N-doped m-Hf₀.₅Zr₀.₅O₂ (P21/c), 3.12% of anion sites substituted, with 1.56% compensating O vacancies (stress-free, one quasi-random Hf16Zr16O61N2 cell) was studied in r2SCAN+rVV10, where its average Bader charge of Hf equals 2.70 e, its average Bader charge of Zr equals 2.67 e, its average Bader charge of O equals -1.35 e and its average Bader charge of N equals -1.74 e. Within r2SCAN + defect scattering theory, Ga on Ni's site in NiAl [Pm-3m] (remark: not checked against measurements) is found to have a specific residual resistivity (dilute limit) of 2.55 μΩ cm per at.%. Within LC-ωPBE-D3(BJ)/SMD//B3LYP-D4, the aqueous cleavage of the In-O bond of In(OH)2(H2O)-OZn(OH)(H2O)2 (a cluster model of an oxide of In, Ga, Zn or Sn, such as IGZO or ITO) by H3PO4 (3 further explicit waters, etchant at 1 mol/L, a path on which the metal first binds the new group) (remark: this method missed its lab check; the change with temperature is unreliable; the metal has fewer neighbors than in many solids, so may react far more easily than its film; the metal may hold too few waters; ωB97M-V's barriers on metals are below measured ones; forms with a further bridge, which can be much lower, were left out) is found to have a log10 of the per-bond transition state theory rate in s⁻¹ at 80 °C in 1 M etchant of 8.9 and a log10 of the per-bond transition state theory rate in s⁻¹ at 160 °C in 1 M etchant of 9.7. an O vacancy near the a-Al₂O₃/ZnO(11-20) interface (1.7 Å into the amorphous Al2O3 from interface 1, total charge +1, reaction: H in the O vacancy → the vacancy + H on a nearby anion) was studied in r²SCAN (remark: one path at one site in one model; only H's modes are counted; not checked against measurements), where its ZPE correction to the forward barrier (H) equals -0.059 eV, its zero-point energy contribution to the forward reaction barrier for deuterium equals -0.042 eV, its zero-point shift of the backward barrier, protium equals -0.152 eV, its change in reverse barrier height due to zero-point energy, D case equals -0.107 eV, its ZPE correction to the reaction energy (H) equals 0.092 eV and its ZPE correction to ΔE_rxn with D in place of H equals 0.065 eV.